Relaxed structures from a DFT study of the aqueous equilibrium [Hf(C6H4O2)(H2O)6]²⁺ ⇌ [Hf(C6H4O2)(OH)(H2O)4]⁺ + H2O + H⁺; ligand, in any protonation state: catecholate

They can include metastable forms and fragments. Learned potentials proposed many of the starting structures.

A dissolved species (6 C, 13 H, 1 Hf and 7 O atoms, charge +1, singlet), relaxed in B3LYP-D4 in a continuum of water:
27
pbc="F F F"
Hf 1.093 -0.245 -0.628
O -0.438 1.166 -0.552
C -1.551 0.86 0.147
C -2.674 1.679 0.27
C -3.769 1.23 1.03
C -3.734 -0.02 1.656
C -2.603 -0.847 1.535
C -1.516 -0.405 0.781
O -0.375 -1.098 0.58
H -2.691 2.654 -0.224
H -4.652 1.867 1.129
H -4.589 -0.361 2.245
H -2.565 -1.826 2.019
O 1.877 1.709 -1.489
O 1.901 -2.179 0.281
O 0.651 -1.08 -2.382
O 3.278 -0.548 -1.43
O 2.231 0.598 1.171
H -0.254 -1.196 -2.705
H 3.988 -0.672 -0.778
H 2.792 1.386 1.086
H 2.576 1.698 -2.163
H 1.216 -2.757 0.658
H 2.669 0.007 1.806
H 1.217 2.372 -1.75
H 2.526 -2.744 -0.201
H 3.395 -1.249 -2.093

A dissolved species (6 C, 13 H, 1 Hf and 7 O atoms, charge +1, singlet), relaxed in B3LYP-D4 in a continuum of water:
27
pbc="F F F"
Hf 0.144 -2.046 0.492
O -0.817 -0.303 0.515
C -1.052 0.991 0.261
C -2.289 1.571 0.586
C -2.545 2.92 0.327
C -1.562 3.719 -0.265
C -0.323 3.159 -0.596
C -0.069 1.813 -0.338
O 1.141 1.231 -0.661
H -3.048 0.934 1.047
H -3.517 3.346 0.589
H -1.751 4.774 -0.472
H 0.461 3.763 -1.062
O -1.148 -3.311 -0.334
O 1.801 -3.522 0.06
O -0.059 -2.651 2.375
O 0.737 -1.316 -1.628
O 1.962 -0.766 1.038
H 2.714 -3.227 -0.094
H -1.456 -3.386 -1.247
H 0.072 -2.18 3.209
H 0.986 -0.366 -1.577
H 1.925 0.075 0.526
H 1.741 1.883 -1.058
H 1.623 -4.229 -0.583
H 2.87 -1.103 0.974
H 1.461 -1.773 -2.086

A dissolved species (6 C, 15 H, 1 Hf and 8 O atoms, charge +1, singlet), relaxed in B3LYP-D4 in a continuum of water:
30
pbc="F F F"
Hf -1.538 -1.15 0.439
O 1.334 -0.362 -1.762
C 1.833 0.586 -0.89
C 2.928 1.382 -1.221
C 3.399 2.344 -0.319
C 2.762 2.503 0.915
C 1.664 1.702 1.246
C 1.178 0.728 0.357
O 0.145 -0.048 0.685
H 3.408 1.241 -2.193
H 4.258 2.963 -0.587
H 3.118 3.251 1.627
H 1.16 1.814 2.209
O -2.605 0.942 0.361
O -0.208 -2.494 -0.871
O -1.412 -0.218 -1.72
O -1.15 -2.651 1.754
O -3.217 -1.937 -0.343
O -2.516 -0.595 2.431
H -3.702 -1.684 -1.138
H 0.548 -1.967 -1.217
H -1.871 -0.715 -2.416
H -2.436 1.347 -0.507
H -0.38 -3.233 1.697
H -3.393 -0.178 2.467
H -2.529 -1.348 3.045
H 0.167 -3.3 -0.482
H -2.334 1.603 1.02
H 1.864 -0.393 -2.576
H -0.477 -0.134 -2.01

A dissolved species (6 C, 15 H, 1 Hf and 8 O atoms, charge +1, singlet), relaxed in B3LYP-D4 in a continuum of water:
30
pbc="F F F"
Hf -0.818 -0.675 0.8
O -0.043 1.285 0.444
C 0.865 1.417 -0.538
C 1.449 2.627 -0.923
C 2.386 2.643 -1.972
C 2.734 1.458 -2.627
C 2.152 0.237 -2.243
C 1.221 0.215 -1.202
O 0.604 -0.895 -0.751
H 1.169 3.548 -0.405
H 2.841 3.59 -2.273
H 3.462 1.476 -3.442
H 2.416 -0.696 -2.747
O -2.139 -1.786 1.931
O -2.414 0.178 -0.584
O -1.959 0.921 2.07
O 0.411 -2.591 1.299
O 0.547 -0.3 2.581
O -1.64 -2.318 -0.653
H 0.968 -2.891 0.562
H -2.272 1.094 -0.876
H 0.51 0.581 2.988
H -2.599 -1.4 2.688
H -1.721 1.809 1.752
H -0.964 -2.686 -1.245
H -0.129 -3.353 1.566
H -2.596 -0.351 -1.379
H 0.548 -0.947 3.306
H -2.058 -3.071 -0.204
H -2.929 0.88 2.076

A dissolved species with 12 outer waters (6 C, 37 H, 1 Hf and 19 O atoms, charge +1, singlet), relaxed in B3LYP-D4 in a continuum of water:
63
pbc="F F F"
Hf 0.073 -0.693 -0.051
O -1.426 0.827 -0.139
C -2.458 0.759 0.733
C -3.501 1.683 0.806
C -4.512 1.496 1.763
C -4.475 0.398 2.629
C -3.426 -0.534 2.554
C -2.421 -0.351 1.603
O -1.364 -1.17 1.424
H -3.517 2.536 0.124
H -5.332 2.216 1.828
H -5.264 0.261 3.372
H -3.388 -1.396 3.224
O 0.83 0.939 -1.357
O 0.891 -2.443 1.084
O -0.764 -1.89 -1.494
O 1.977 -1.369 -1.151
O 1.309 0.32 1.518
H -1.692 -2.153 -1.4
H 2.81 -1.247 -0.639
H 1.34 1.322 1.632
H 1.805 1.099 -1.473
H 0.328 -2.892 1.761
H 1.18 -0.055 2.436
H 0.401 1.828 -1.328
H 1.482 -3.146 0.693
H 1.952 -2.271 -1.538
O 0.856 -0.642 3.958
H 1.651 -0.955 4.418
H 0.316 -1.438 3.828
O 1.435 2.902 1.943
H 1.78 3.346 1.124
H 2.095 3.075 2.631
O -0.516 3.301 -1.011
H -1.017 3.496 -1.84
H -1.041 2.608 -0.554
O -2.527 0.956 -2.739
H -1.934 0.381 -3.276
H -2.143 0.909 -1.835
O 3.85 -0.315 0.486
H 3.094 -0.093 1.072
H 4.573 -0.612 1.059
O 3.425 1.613 -1.417
H 3.959 1.516 -2.22
H 3.789 0.972 -0.763
O -0.753 -0.808 -4.004
H 0.096 -0.364 -4.146
H -0.669 -1.238 -3.116
O 2.15 3.952 -0.451
H 1.228 3.809 -0.755
H 2.658 3.208 -0.839
O 2.299 -4.473 0.071
H 3.254 -4.323 0
H 1.957 -4.397 -0.849
O -1.024 -3.473 2.717
H -0.989 -3.389 3.682
H -1.362 -2.604 2.38
O 1.061 -3.739 -2.261
H 1.111 -3.859 -3.221
H 0.264 -3.176 -2.083
O -2.025 3.562 -3.297
H -1.494 3.623 -4.105
H -2.243 2.597 -3.201

A dissolved species with 12 outer waters (6 C, 37 H, 1 Hf and 19 O atoms, charge +1, singlet), relaxed in B3LYP-D4 in a continuum of water:
63
pbc="F F F"
Hf -0.133 0.517 -0.138
O -1.986 1.555 -0.304
C -2.969 1.265 0.571
C -4.258 1.799 0.542
C -5.187 1.401 1.518
C -4.827 0.479 2.506
C -3.53 -0.062 2.538
C -2.605 0.336 1.572
O -1.336 -0.112 1.481
H -4.53 2.516 -0.238
H -6.198 1.815 1.499
H -5.556 0.173 3.26
H -3.238 -0.785 3.303
O 0.296 2.299 -1.417
O 0.725 -1.37 0.737
O -0.637 -0.64 -1.764
O 2.018 0.364 -0.905
O 0.933 1.776 1.363
H -1.424 -1.204 -1.61
H 2.707 0.26 -0.19
H 1.706 2.318 1.041
H 0.861 2.156 -2.229
H 0.029 -2.051 0.95
H 1.289 1.283 2.155
H -0.458 2.876 -1.699
H 1.46 -1.869 0.303
H 2.142 -0.353 -1.567
O -1.209 -3.203 1.111
H -1.85 -2.904 0.424
H -0.935 -4.089 0.832
O -0.729 0.444 -4.248
H -0.685 -0.297 -4.871
H -0.758 0.025 -3.347
O 2.626 -2.924 -0.483
H 2.403 -3.864 -0.404
H 2.363 -2.659 -1.397
O 3.796 0.259 1.089
H 3.268 0.124 1.905
H 4.337 -0.558 0.959
O -0.252 -1.057 3.776
H -0.188 -2.021 3.712
H -0.686 -0.773 2.929
O 5.044 -2.108 0.534
H 5.716 -2.044 -0.162
H 4.243 -2.474 0.089
O -2.885 -2.105 -0.822
H -3.465 -1.45 -0.399
H -3.48 -2.67 -1.339
O 1.513 1.895 -3.754
H 2.282 1.306 -3.705
H 0.766 1.322 -4.065
O 3.249 2.969 0.678
H 3.311 3.222 -0.256
H 3.69 2.095 0.733
O 1.641 -1.715 -2.679
H 0.713 -1.426 -2.46
H 1.733 -1.675 -3.642
O 2.028 0.301 3.306
H 2.308 0.753 4.117
H 1.255 -0.272 3.562
O -2.03 3.56 -2.039
H -2.174 4.408 -1.595
H -2.248 2.866 -1.362

A dissolved species with 12 outer waters (6 C, 39 H, 1 Hf and 20 O atoms, charge +1, singlet), relaxed in B3LYP-D4 in a continuum of water:
66
pbc="F F F"
Hf 0.231 -0.16 0.253
O 2.128 0.726 -0.371
C 2.642 0.302 -1.537
C 3.871 0.717 -2.06
C 4.309 0.204 -3.292
C 3.527 -0.717 -3.995
C 2.29 -1.136 -3.476
C 1.852 -0.626 -2.254
O 0.669 -0.955 -1.674
H 4.477 1.433 -1.5
H 5.271 0.527 -3.698
H 3.874 -1.116 -4.951
H 1.667 -1.854 -4.016
O -1.442 0.471 1.691
O -0.239 1.945 -0.372
O -0.643 -1.957 0.911
O 1.177 0.809 2.041
O 1.951 -1.582 0.923
O -1.861 -0.107 -0.885
H -1.593 -0.186 2.403
H -1.357 1.352 2.161
H -1.142 2.34 -0.375
H 0.441 2.647 -0.244
H -0.191 -2.786 0.701
H 0.826 0.708 2.977
H 2.144 0.814 2.077
H 1.936 -2.554 0.692
H 2.831 -1.249 0.69
H -1.818 -0.312 -1.85
H -2.482 -0.781 -0.515
O -1.436 -1.048 -3.392
H -0.541 -1.061 -2.977
H -1.362 -0.511 -4.195
O 1.813 -4.152 0.244
H 1.191 -4.143 -0.532
H 1.415 -4.747 0.898
O -1.26 -1.664 3.513
H -2.057 -2.159 3.754
H -1 -1.971 2.604
O 0.278 -3.707 -1.916
H 0.419 -2.735 -1.847
H -0.7 -3.79 -1.98
O -1.314 2.722 3.085
H -2.126 3.166 2.744
H -0.549 3.294 2.832
O 0.094 0.616 4.448
H -0.425 -0.204 4.301
H -0.537 1.342 4.274
O -2.503 -3.463 -2.304
H -2.282 -2.653 -2.807
H -2.844 -3.126 -1.448
O -2.898 2.457 -0.506
H -2.819 1.492 -0.682
H -3.233 2.848 -1.328
O -3.138 -2.263 0.154
H -2.237 -2.259 0.591
H -3.798 -2.268 0.862
O 0.925 4.188 2.485
H 1.354 3.922 1.639
H 0.799 5.146 2.415
O -3.572 3.709 1.865
H -3.442 3.217 1.021
H -4.395 3.362 2.239
O 2.052 3.315 0.115
H 2.295 2.363 -0.062
H 2.487 3.848 -0.566

A dissolved species with 12 outer waters (6 C, 39 H, 1 Hf and 20 O atoms, charge +1, singlet), relaxed in B3LYP-D4 in a continuum of water:
66
pbc="F F F"
Hf -0.319 0.304 0.363
O 1.543 1.27 -0.205
C 2.129 0.857 -1.337
C 3.413 1.222 -1.756
C 3.913 0.721 -2.97
C 3.135 -0.13 -3.761
C 1.841 -0.493 -3.35
C 1.345 -0.003 -2.142
O 0.106 -0.263 -1.66
H 4.013 1.89 -1.132
H 4.917 1.003 -3.294
H 3.53 -0.515 -4.704
H 1.22 -1.153 -3.961
O -2.001 0.485 1.931
O -0.707 2.535 0.201
O -1.265 -1.579 0.533
O 0.463 1.063 2.352
O 1.312 -1.156 0.866
O -2.366 0.654 -0.783
H -2.842 0.065 1.695
H -2.232 1.347 2.364
H -1.641 2.859 0.206
H -0.27 2.936 -0.597
H -0.858 -2.283 0.009
H 0.378 0.41 3.106
H 1.385 1.409 2.369
H 1.209 -2.133 1.037
H 2.265 -0.92 0.999
H -2.259 0.874 -1.74
H -2.981 -0.12 -0.738
O -1.066 -2.535 -2.577
H -2.006 -2.438 -2.361
H -0.648 -1.696 -2.255
O 1.028 -3.774 1.345
H 0.606 -4.095 0.51
H 0.291 -3.673 1.983
O 0.228 -0.741 4.292
H -0.289 -1.479 3.878
H -0.315 -0.43 5.031
O 2.997 1.958 1.843
H 2.542 1.873 0.956
H 3.324 2.867 1.911
O -1.056 -2.72 2.923
H -1.903 -3.078 3.226
H -1.239 -2.263 2.049
O -0.066 -4.592 -1.05
H -0.437 -3.863 -1.61
H -0.804 -5.206 -0.92
O -2.828 2.808 3.032
H -3.433 2.714 3.784
H -2.161 3.453 3.317
O 0.467 3.599 -1.999
H -0.162 3.835 -2.699
H 1.037 2.92 -2.398
O 3.93 -0.577 1.307
H 4.364 -0.54 0.44
H 3.822 0.365 1.568
O -3.793 -1.582 -0.22
H -2.865 -1.741 0.117
H -3.926 -2.231 -0.927
O -1.641 1.005 -3.382
H -0.903 0.53 -2.938
H -1.302 1.9 -3.537
O -3.387 3.088 0.267
H -3.372 2.163 -0.052
H -3.412 3.019 1.243
